Computed values

transition-state theory on rev-vdW-DF2//r2SCAN+rVV10 predicts that the reaction MoO2Cl2 → MoO2Cl* + Cl* at a full inhibitor layer of butylphosphonic acid (bound by BuPO3H2 → PC4H10O3* + ½ H2; 5.4 per nm²), less one molecule per cell, on bare (110) face of tungsten (1.48 nm² cell, gas at 10 Pa) (remark: not checked against measurements; from a constrained structure, not a true saddle; the adsorbed precursor is ionized, so this holds only at about one per cell; the inhibitors move aside, over an unknown barrier; the reference layer relaxed to a lower form; the top may be a constrained point on the way into the layer; with estimated vibrations) has a common logarithm of the forward reaction rate coefficient (per second, from the adsorbed state) at 400 °C of 4.6.
r2SCAN on HSE06 geometries predicts that Co on Si's site in diamond cubic Si (space group Fd-3m) (charge 0, spin 1/2, about C3v symmetry) (remark: not fully relaxed; may be spin-contaminated) has a total cobalt spin population of 1.12 electrons and a total silicon spin population of -0.12 electrons.
ωB97M-V/SMD//B3LYP-D4 with 12 explicit outer waters gives the aqueous ionization of [Ag(C3H4N2)(H2O)2]⁺ to [Ag(C3H4N2)(OH)] and H⁺ accompanied by H2O loss (ligand, in any protonation state: pyrazole) (remark: this method missed its lab check; the method's mean absolute error on like measurements is 1.6 log units) a dissociation constant (pKa, 25 °C) of 10.6 and a Δ_rG° at 25 °C of 60.5 kJ/mol.
LAK on r2SCAN geometries predicts that an O atom (bonded to 3 In and 1 Zn at 2.12 to 2.18 Å) in low-density amorphous structure of InGaZnO4 at 5.53 grams per cubic centimetre (defect-free, quenched sample 6) (remark: such values missed their lab check; a learned potential made the glass) has a C_Q(¹⁷O) of 2.38 MHz.